First-principles data

formula & system & theory & remark & result \\
\hline
pristine surface of amorphous InGaZnO$_4$ & surface In atom (bonded to 4 O, and to N of the adsorbate; 1.0 Å below the adsorbate-free surface's top heavy atom) beside intact adsorbed In(NMe2)3, coverage 0.86 per nm² & HSE06 ΔSCF on r2SCAN+rVV10 geometries & its lab check passed, but had no case like this; one small patch, and a learned potential made the glass & ΔBE(In 3d5/2) vs. the substrate peak -0.18 eV \\
hydroxylated (111)-oriented slab of bixbyite In$_2$O$_3$ with 3.4 bridged OH groups per nm² & surface In atom (bonded to 5 O; 1.5 Å below the adsorbate-free surface's top heavy atom) beside the adsorbed product of the step O-H* + Hf(NMe2)4 → O-Hf(NMe2)3* + HNMe2, coverage 0.56 per nm² & r2SCAN ΔSCF on r2SCAN+rVV10 geometries & its lab check passed, but had no case like this; the product may have lower forms; less sure, as electrons probably drifted into a level that the hole pulls down & ΔBE(In 3d5/2) vs. the substrate peak 0.50 eV; final-state relaxation term in BE(In 3d5/2) − BE(substrate In 3d5/2) 0.04 eV \\
pristine InP(110) & surface In atom (bonded to 3 P, and to O of the adsorbate; 0.5 Å below the adsorbate-free surface's top heavy atom) beside intact adsorbed EtOH, coverage 0.68 per nm² & HSE06 ΔSCF on r2SCAN+rVV10 geometries & its lab check passed, but had no case like this & ΔBE(In 3d5/2) vs. the substrate peak 0.11 eV \\
Cl/Si(111) (1 ML, one Cl on each top Si) & In atom (in C2H6In; bonded to 2 C, and to Cl of the surface) of reacted InMe3 (split into C2H6ClIn (with Cl from the slab, with no bond to the surface) and CH3 (on Si)), coverage 0.87 per nm² & HSE06 ΔSCF on r2SCAN+rVV10 geometries & not checked against measurements; other products may be lower & XPS chemical shift of In 3d5/2 referenced to In bound to 3 C in gaseous In(CH3)3 -0.26 eV \\